First-principles data

cyclo[CH2CH2CH2CH2CH2CH] adsorbed on Mo/N-terminated β-Mo2N(001)
functional: r2SCAN+rVV10//rev-vdW-DF2
remark: the same calculation in rev-vdW-DF2 missed its lab check
formation energy referenced to gas-phase CH4 and H2: 3.85 eV